DFT (r2SCAN) run on Sr3HfTiMnO9 (space group P3m1), on the lattice of Ba3HfTiMnO9 finished: avg. NN distance rNN = 2.125 angstrom, mean distance d_avg of the 12 nearest atoms from the Sr site = 2.840 angstrom